{"compound": "bare rutile SnO2(110)", "system": "etch step *Sn + *OH + HF(g) → *Sn-F + H2O(g) (HF turning OH into H2O; once the site has reacted with 1 HF), 1.29 nm² cell", "method": "r²SCAN+rVV10", "remark": "sensitive to the slab's thickness", "equilibrium length of the product's new Sn-F bond [Å]": 1.93}